crystal, space group, theory, result
ScPd3Au3, "R-3, rhombohedral", r2SCAN, orbital-resolved DOS at EF for Sc 3d (eV⁻¹ per Sc atom) 0.67; orbital-resolved DOS at EF for Pd 4d (eV⁻¹ per Pd atom) 0.29; orbital-resolved DOS at EF for Au 5d (eV⁻¹ per Au atom) 0.11
La2Pt3AuGa4, "P-4m2, tetragonal", r2SCAN, orbital-resolved DOS at EF for La 5d (eV⁻¹ per La atom) 0.92; orbital-resolved DOS at EF for La 4f (eV⁻¹ per La atom) 0.096; orbital-resolved DOS at EF for Pt 5d (eV⁻¹ per Pt atom) 0.28; orbital-resolved DOS at EF for Au 5d (eV⁻¹ per Au atom) 0.13; orbital-resolved DOS at EF for Ga 4s (eV⁻¹ per Ga atom) 0.059; orbital-resolved DOS at EF for Ga 4p (eV⁻¹ per Ga atom) 0.55
HoOsB4, Pbam, r2SCAN, orbital-resolved DOS at EF for Ho 5d (eV⁻¹ per Ho atom) 0.14; orbital-resolved DOS at EF for Os 5d (eV⁻¹ per Os atom) 0.35; orbital-resolved DOS at EF for B 2p (eV⁻¹ per B atom) 0.072
Zr4SnC2, "Cmcm, orthorhombic", r2SCAN, orbital-resolved DOS at EF for Zr 4d (eV⁻¹ per Zr atom) 0.57; orbital-resolved DOS at EF for Sn 5s (eV⁻¹ per Sn atom) 0.009; orbital-resolved DOS at EF for Sn 5p (eV⁻¹ per Sn atom) 0.15; orbital-resolved DOS at EF for C 2p (eV⁻¹ per C atom) 0.081
La3SiN, "Pnma, orthorhombic", r2SCAN+rVV10, orbital-resolved DOS at EF for La 5d (eV⁻¹ per La atom) 1.11; orbital-resolved DOS at EF for La 4f (eV⁻¹ per La atom) 0.095; orbital-resolved DOS at EF for Si 3p (eV⁻¹ per Si atom) 0.21; orbital-resolved DOS at EF for N 2p (eV⁻¹ per N atom) 0.053
Mg6AgGa, "I4/mmm, tetragonal", r2SCAN, orbital-resolved DOS at EF for Ag 4d (eV⁻¹ per Ag atom) 0.041; orbital-resolved DOS at EF for Ga 4s (eV⁻¹ per Ga atom) 0.066; orbital-resolved DOS at EF for Ga 4p (eV⁻¹ per Ga atom) 0.46
Sc2TiAl3, "Imma, orthorhombic", r2SCAN, orbital-resolved DOS at EF for Sc 3d (eV⁻¹ per Sc atom) 0.63; orbital-resolved DOS at EF for Ti 3d (eV⁻¹ per Ti atom) 1.02; orbital-resolved DOS at EF for Al 3p (eV⁻¹ per Al atom) 0.11
LaNiPt, "P-6m2, hexagonal", r2SCAN, orbital-resolved DOS at EF for La 5d (eV⁻¹ per La atom) 0.53; orbital-resolved DOS at EF for La 4f (eV⁻¹ per La atom) 0.037; orbital-resolved DOS at EF for Ni 3d (eV⁻¹ per Ni atom) 0.36; orbital-resolved DOS at EF for Pt 5d (eV⁻¹ per Pt atom) 0.17
FeCu2Al3, "Cmmm, orthorhombic", r2SCAN, orbital-resolved DOS at EF for Fe 3d (eV⁻¹ per Fe atom) 0.50; orbital-resolved DOS at EF for Cu 3d (eV⁻¹ per Cu atom) 0.060; orbital-resolved DOS at EF for Al 3p (eV⁻¹ per Al atom) 0.17
WPt14Cu, "P4/mmm, tetragonal", r2SCAN, orbital-resolved DOS at EF for W 5d (eV⁻¹ per W atom) 0.91; orbital-resolved DOS at EF for Pt 5d (eV⁻¹ per Pt atom) 1.06; orbital-resolved DOS at EF for Cu 3d (eV⁻¹ per Cu atom) 0.42
MgZnAl4, "Cmc2_1, orthorhombic", r2SCAN, orbital-resolved DOS at EF for Zn 3d (eV⁻¹ per Zn atom) 0.014; orbital-resolved DOS at EF for Al 3p (eV⁻¹ per Al atom) 0.30
TiNb2Se4S2, "R3m, rhombohedral", r2SCAN+rVV10, orbital-resolved DOS at EF for Ti 3d (eV⁻¹ per Ti atom) 1.43; orbital-resolved DOS at EF for Nb 4d (eV⁻¹ per Nb atom) 0.39; orbital-resolved DOS at EF for Se 4p (eV⁻¹ per Se atom) 0.067; orbital-resolved DOS at EF for S 3p (eV⁻¹ per S atom) 0.11
Y2RuGa4Ge2, I4/mmm, r2SCAN, orbital-resolved DOS at EF for Y 4d (eV⁻¹ per Y atom) 0.49; orbital-resolved DOS at EF for Ru 4d (eV⁻¹ per Ru atom) 0.46; orbital-resolved DOS at EF for Ga 4s (eV⁻¹ per Ga atom) 0.044; orbital-resolved DOS at EF for Ga 4p (eV⁻¹ per Ga atom) 0.26; orbital-resolved DOS at EF for Ge 4s (eV⁻¹ per Ge atom) 0.012; orbital-resolved DOS at EF for Ge 4p (eV⁻¹ per Ge atom) 0.30
BaAu2Ga5, Immm, r2SCAN, orbital-resolved DOS at EF for Ba 5d (eV⁻¹ per Ba atom) 0.27; orbital-resolved DOS at EF for Au 5d (eV⁻¹ per Au atom) 0.10; orbital-resolved DOS at EF for Ga 4s (eV⁻¹ per Ga atom) 0.085; orbital-resolved DOS at EF for Ga 4p (eV⁻¹ per Ga atom) 0.27
SrAmVO4, I4mm, r2SCAN+U, orbital-resolved DOS at EF for Sr 4d (eV⁻¹ per Sr atom) 0.029; orbital-resolved DOS at EF for Am 6d (eV⁻¹ per Am atom) 0.053; orbital-resolved DOS at EF for Am 5f (eV⁻¹ per Am atom) 2.55; orbital-resolved DOS at EF for V 3d (eV⁻¹ per V atom) 0.91; orbital-resolved DOS at EF for O 2p (eV⁻¹ per O atom) 0.13
Y4RhSn8, "Pmm2, orthorhombic", r2SCAN, orbital-resolved DOS at EF for Y 4d (eV⁻¹ per Y atom) 0.53; orbital-resolved DOS at EF for Rh 4d (eV⁻¹ per Rh atom) 0.52; orbital-resolved DOS at EF for Sn 5s (eV⁻¹ per Sn atom) 0.040; orbital-resolved DOS at EF for Sn 5p (eV⁻¹ per Sn atom) 0.30